Calculated properties

Task: estimate the r2SCAN on HSE06 geometries result for Ni at an interstitial site next to a substitutional Al atom (Ni_i–Al_Si) in Si (charge 0, spin 1/2, about Cs symmetry, nucleus: Si with 4 Si at 2.34 to 2.45 Å and 1 Ni at 2.38 Å, 2.38 Å from the atom with the most spin, mean of 2 alike) (remark: the isotropic part lacks core polarization).
Answer: isotropic hyperfine constant a(²⁹Si) 11.8 MHz and silicon-29 dipolar hyperfine coupling constant (A∥ − A_iso)/2 1.29 MHz